DFT results

Within DFT-r2SCAN, tetragonal In₂Ra₃O₆ [I4/mmm, tetragonal] is found to have an electron density-of-states effective mass of 0.30 mₑ, a conduction-band effective DOS at 300 K of 4.2e+18 cm^-3, an energy separation between the two lowest conduction bands of 1.41 eV, a hole eff. mass of 1.2 mₑ, a mdh* of 2.7 mₑ and a Nv at 300 K of 1.1e+20 cm^-3.
Within r2SCAN+rVV10, hexagonal RbAs₄O₆F [P6/mmm, hexagonal] is found to have an As–O nearest-neighbor distance of 1.80 Å, a Rb–O nearest-neighbor distance of 3.12 Å and an As–F nearest-neighbor distance of 3.49 Å.
BaMg2Sn2 [I4/mmm] was studied in DFT-r2SCAN, where its theoretical energy band gap equals 0.00 eV.
ScMgPd2Al4 [Amm2] was studied in DFT-r2SCAN, where its Pd–Al nearest-neighbor distance equals 2.52 Å, its Mg–Pd nearest-neighbor distance equals 2.68 Å and its Sc–Pd nearest-neighbor distance equals 2.69 Å.
K3SnF7 [Cm] was studied in DFT-r2SCAN, where its effective hole mass along a direction tilted 4° from the normal to the a–b plane equals 8.6 mₑ and its mh* along b equals 17 mₑ.
Within DFT-r2SCAN, hexagonal Ni₅Pr [P6/mmm, hexagonal] is found to have a CIELAB lightness of 83, a CIE a* of -1, a color parameter b* of 3 and a C* value in CIELAB color space of 3.
Within DFT-r2SCAN, rhombohedral GaV₂N [R3m, rhombohedral] is found to have a C_abs/V of a small sphere in water (400–700 nm) of 13 μm²/μm³ and a C_abs/V of a small sphere in water (700–1350 nm) of 5.4 μm²/μm³.
Within DFT-r2SCAN, tetragonal AuFe₁₃Pr₆ [I4/mcm, tetragonal] is found to have a number of electrons in occupied 5d states per Pr atom of 2.5, an EF-referenced center of mass of the occupied Pr 5d partial DOS of -1.47 eV, a number of electrons in occupied 3d states per Fe atom of 6.7, an EF-referenced center of mass of the occupied Fe 3d partial DOS of -2.54 eV, a number of electrons in occupied 5d states per Au atom of 9.6 and an EF-referenced center of mass of the occupied Au 5d partial DOS of -4.72 eV.